DFT results

optB88-vdW on rev-vdW-DF2 geometries run on bare (1-102)-oriented α-Al2O3 substrate, ordered monolayer of the amine C6H7N (R-NH2 → RNH2*, R = phenyl), 2.74 molecules per nm², 2 per cell (remark: not checked against measurements) finished: reaction energy per molecule (from the uncoated surface and the gas, negative if favourable) = -2.07 eV
optB88-vdW on rev-vdW-DF2 geometries run on clean rutile TiO2(110), ordered monolayer of the phosphonic acid C12H24F3O3P (R-PO(OH)2 → RPO3H* + H*, R = 12,12,12-trifluorododecyl, H* on a surface anion), 3.92 molecules per nm², 3 per cell (remark: not checked against measurements; sensitive to the slab's thickness; not every molecule is bonded to the surface; protons moved, so the layer isn't quite the equation's product) finished: reaction energy per molecule (from the uncoated surface and the gas, negative if favourable) = -3.64 eV